Crystal & Symmetry & System & Method & Remark & Calculated band gap [eV] & measured \\
\hline
Pd8SbSe2 & C2/m & (110)-oriented surface, 7.7 Å thin film & DFT (r2SCAN) & - & 0.0 & - \\
Ta2CSeTe & P3m1 & sheet, 1 layer & HSE06+D3(BJ) & - & 0.0 & - \\
WMoCr & P3m1 & (11-20)-oriented surface, 6.5 Å thin film & HSEsol+SOC & - & 0.0 & - \\
Ba2Sr2Ca3 & P-1 & (010)-oriented surface, 17.0 Å thin film & hybrid DFT (HSE06) & - & 0.0 & - \\
Cs2TlVSe4 & I-42m & (100)-oriented surface, 4.2 Å thin film & hybrid DFT (HSE06) & - & 2.5 & - \\
Cd3S2Te & Fdd2 & (010)-oriented surface, 19.2 Å thin film & hybrid DFT (HSE06) & - & 2.0 & - \\
zinc-blende AlP & - & - & GW (G0W0 from r2SCAN) & - & 2.5 & band gap = 2.5 eV (300 K) \\
Y4InSnC2 & P-6m2 & (11-20)-oriented surface, 8.9 Å thin film & hybrid DFT (HSE06) & - & 0.0 & - \\
Rb2KCoH6 & Fm-3m & (110)-oriented surface, 11.7 Å thin film & BEEF-vdW & - & 0.4 & - \\
Pt5NiGeSi2 & Amm2 & (010)-oriented surface, 5.8 Å thin film & r2SCAN+rVV10 & - & 0.0 & - \\
MgMo2Si2 & P4/mbm & (100)-oriented surface, 13.2 Å thin film & rev-vdW-DF2 & - & 0.0 & - \\
SrZrPd2 & P4/mmm & (110) surface, 9.6 Å film & HISS & - & 0.0 & - \\
AtCl3 & Cmc21 & - & HSE06+D3(BJ) & doubtful: it relaxed to a cell whose proportions differ from the given one's by over 8% & 2.3 & - \\
Cd3ZnS3Te & P3m1 & - & DFT (r2SCAN) & - & 0.2 & - \\
PdNiSb & F-43m & (110)-oriented surface, 8.3 Å thin film & DFT (LDA) & - & 0.0 & - \\
V2Ru2Ga & Cmcm & (001)-oriented surface, 8.3 Å thin film & MS-PBEl & - & 0.0 & - \\
ordered Li3As0.5Sb0.5 & P-6m2 & (11-20)-oriented surface, 11.2 Å thin film & rVV10 & - & 0.9 & - \\
SnHgSe2 & R3m & - & HLE17 & - & 0.7 & - \\
Sc6As5Se & C2/m & (010)-oriented surface, 5.7 Å thin film & hybrid DFT (HSE06) & - & 0.0 & - \\
Co & P6/mmm & (10-11)-oriented surface, 9.8 Å thin film & hybrid DFT (HSE06) & - & 0.0 & bulk Co (P63/mmc): band gap = 0 eV (a metal, no gap) \\
TaPtSi & P2_1/m & - & DFT (r2SCAN) & - & 0.0 & - \\
pyrite-type SnN2 & - & (001)-oriented surface, 12.7 Å thin film & hybrid DFT (HSE06) & - & 1.2 & - \\
BaPd2SnSb & P4/nmm & (100)-oriented surface, 7.0 Å thin film & DFT (PBEsol) & - & 0.0 & - \\
FeCo2B & - & (010) slab, approx. thickness 10 Å, Ni instead of the outermost Co & HSEsol & - & 0.0 & - \\